First-principles data

crystal & space group & case & theory & remark & mean electron effective mass [electron masses] & measured \\
\hline
ruthenium tetraoxide & C2/c, no. 15 & P = 2 GPa & r2SCAN+D3(BJ) & - & 2.52 & - \\
LaTaN2O & P3221 & - & AM05 & - & 0.33 & - \\
RhSrBaH5 & Imm2, no. 44 & uniaxially strained by +1.2% along [100] & DFT-HSE06 & - & 0.63 & - \\
CdK2SiTe4 & Fmm2, no. 42 & +2.25% biaxial strain parallel to (010), zero out-of-plane strain & r2SCAN+rVV10 & doubtful & 0.61 & - \\
C18H10Cl2 & P-1, no. 2 & P = 2 GPa & rVV10 & doubtful: the cell isn't fully relaxed & 5.06 & - \\
MnMg4STe4 & I-4, no. 82 & - & AM05 & doubtful & 2.07 & - \\
fergusonite yttrium orthoniobate & - & +1.12% [100]/[010] shear strain & DFT (LDA) & - & 1.21 & - \\
ordered Ba0.5Ca0.5Mg2P2 & Cmme, no. 67 & - & DFT-r2SCAN & - & 0.31 & - \\
C14H4S12 & P-1, no. 2 & under biaxial strain of -1% in the (001) plane & DFT-r2SCAN & - & 2.44 & - \\
Ag3PS4 & Pmn21 & -2.4% uniaxial strain along [010] & DFT-PBEsol & - & 0.20 & - \\
AgInSe2 & P42/m & +1% uniaxial strain along [100] & HLE17 & - & 0.56 & - \\
Al3ScC3 & P63/mmc, no. 194 & - & DFT-r2SCAN & doubtful: the gap is so narrow that the bands may be inverted & 0.38 & - \\
AlBN2 & Pmm2, no. 25 & P = 2 GPa & DFT (LDA) & doubtful & 0.51 & - \\
monoclinic benzene (C6H6) & P21/c & +1.5% biaxial strain in the (001) plane & optB88-vdW & - & 1.53 & - \\
Zn2TlKAs2 & P-3m1, no. 164 & in the unit cell of KTlZn2P2 & DFT-r2SCAN & - & 0.32 & - \\
pyrite-type magnesium ditelluride & - & - & rSCAN & - & 0.52 & - \\
Cs3SbO4 & Imm2, no. 44 & - & HLE17 & - & 0.65 & - \\
open-framework elemental silicon (Si24) & - & uniaxially strained by +1.6% along [001] & MS0 & - & 0.32 & unstrained Si (phase not stated): electron mass 0.19 m_e (light electrons (smaller of two masses)) \\
CoZnC4N4Se4 & I-4, no. 82 & - & HISS & - & 1.41 & - \\
ScCs2Br5 & P4/mmm, no. 123 & - & DFT-PBEsol & doubtful & 2.43 & - \\
Sn2MgSrO6 & R3, no. 146 & in the unit cell of MgCdSn2O6 & mBJ & - & 0.43 & - \\
CdPb3SSe3 & Imm2, no. 44 & uniaxially strained by +1% along [100] & rVV10 & doubtful & 0.23 & - \\
LaH2Br & R-3m, no. 166 & +1.5% [11-20]/[0001] shear strain & rev-vdW-DF2 & - & 2.82 & - \\
C3H5Br5NNb & Pna21 & - & r2SCAN+D3(BJ) & doubtful & 3.59 & - \\